## interstitial Zn near the amorphous-SiO2-on-amorphous-InGaZnO4 interface (model 2), 6.6 Å into the amorphous InGaZnO4 from interface 2, bonded to 4 O at charge +2
r²SCAN results
remark: one site in one model; shallow levels aren't counted; includes a wider rearrangement of the stack; the defect moves or rebonds away from this site
charge state stable throughout the band gap of amorphous InGaZnO4: 2 e

## carbon substituting for oxygen near the interface of amorphous Al2O3 on amorphous InGaZnO4, 6.3 Å into the amorphous InGaZnO4 from interface 2
r²SCAN results
remark: one site in one model; shallow levels aren't counted; includes a wider rearrangement of the stack; a lower state of another sort isn't counted
charge state stable throughout the band gap of amorphous InGaZnO4: 6 e